Computed values

[HSE03] cubic silver oxide (space group Pn-3m), ε_[110] = +0.8%, uniaxial: theoretical smallest direct gap = 0.868 eV; vs expt.: Ag2O (Pn-3m): band gap = 1.46 eV (p-type)
[PBE+D3(BJ)] ordered Cd0.75Hg0.25S0.5Se0.5 (space group Pmm2), -0.75% equibiaxial strain in (100): hole mass (harmonic mean over directions) = 0.150 m_e, energy relative to the unstrained cell = 0.693 meV/atom, mean in-plane stress, positive in tension = -0.559 GPa
[DFT (LDA)] SnS (tin monosulfide), 2D sheet, keeping the SnSe lattice (remark: doubtful): hole mass (harmonic mean over directions) = 0.231 m_e
[DFT (LDA)] ordered HgS0.6Se0.4 (space group R3m): volume = 26.2 Å³/atom
[PET-OMAD-S (machine-learned potential)] AuAg9InSn (space group P4mm): volume = 17.5 Å³/atom
[DFT (LDA)] ordered Sn0.5Ge0.5S, 2D sheet, εyy = +1.5%, other strain components zero, y in-plane and ⊥ shortest lattice vector: electron affinity = 4.16 eV
[DFT-PBE] ordered SrHf0.5Ti0.5O3 (space group I4/m), +2% axial strain along [110] at fixed cross-section (remark: doubtful): mean electron effective mass = 0.83 m_e
[DFT-PBE] Ni9SbSn2 (space group I4/mmm), ε_[100] = -3%, uniaxial: lattice constant c = 22.06 Å, density = 9.493 g/cm³, mean distance to the nearest neighbour = 2.593 Å, shortest distance from Sn to its first shell of neighbours = 2.608 Å, longest distance from Sn to its first shell of neighbours = 2.654 Å, mean transverse strain = 1.210 %
[DFT-r2SCAN] ordered Mg0.5Cd0.5Se0.25Te0.75 (space group Cm), ε_[001] = +1.6%, uniaxial: lattice constant a = 16.72 Å, lattice constant b = 4.491 Å, lattice constant c = 7.939 Å, density = 4.651 g/cm³, mean distance to the nearest neighbour = 2.721 Å, shortest distance from Se to its first shell of neighbours = 2.639 Å
[DFT-PBE] ordered ZnZr0.5Ti0.5O3 (space group C2/m), +1% equibiaxial strain in (001): lattice constant a = 12.82 Å, lattice constant b = 3.199 Å, lattice constant c = 6.692 Å, density = 4.687 g/cm³, mean distance to the nearest neighbour = 1.959 Å, shortest distance from O to its first shell of neighbours = 1.903 Å
[DFT-PBEsol] Ag6InSn (space group P4/mmm), ε_[001] = +1%, uniaxial: lattice constant a = 4.138 Å, lattice constant c = 8.398 Å, density = 10.17 g/cm³, mean distance to the nearest neighbour = 2.926 Å, shortest distance from In to its first shell of neighbours = 2.926 Å, longest distance from In to its first shell of neighbours = 2.938 Å
[DFT-PBEsol] Nb3Sb (space group Pm-3n), -0.8% biaxial strain in the (001) plane: density = 9.368 g/cm³, mean distance to the nearest neighbour = 2.679 Å, shortest distance from Nb to its first shell of neighbours = 2.589 Å, longest distance from Nb to its first shell of neighbours = 3.213 Å, strain normal to the (001) plane = 0.576 %; vs expt.: unstrained Nb3Sb (β-W, Pm-3n): density = 8.83 g/cm³